Al$_{6}$CuNi$_{3}$Pt$_{2}$ [No. 38] was studied in r²SCAN, where its cell length a equals 2.938 angstrom, its cell parameter along the b axis equals 5.955 angstrom and its c equals 17.60 angstrom. Within r²SCAN, In$_{15}$CdP$_{8}$As$_{6}$Sb$_{2}$ [No. 1] is found to have a cell length a of 8.486 angstrom, a cell parameter along the b axis of 8.567 angstrom and a c of 14.28 angstrom.